Calculated properties

titanium vanadium oxide (TiV3O8) (No. 12)
functional: SevenNet-l3i5 (machine-learned potential)
remark: without LO-TO splitting
highest Γ-point phonon frequency: 740 cm-1

ScSi2NbO8 (No. 119)
functional: MACE-MPA-0 (machine-learned potential)
remark: without LO-TO splitting
highest Γ-point phonon frequency: 977 cm-1